Simulation summary

Crystal; Symmetry; Case; Method; Volume [Å³ per atom]
Co3Ni2Si10; C2/m; +2.4% biaxial strain in the (001) plane; GFN1-xTB (tight binding); 14.3
LiGdSiO₄; Pnma; -; PBE+U; 12.7